Calculated properties

Compound; Case; Method; Remark; H Bader charge [e]
an O vacancy holding one H in amorphous InGaZnO4; charge 0, with H bonded to In at 1.81 Å, In at 1.98 Å, and 2.94 Å from the nearest O; r²SCAN; a learned potential made the glass; -0.38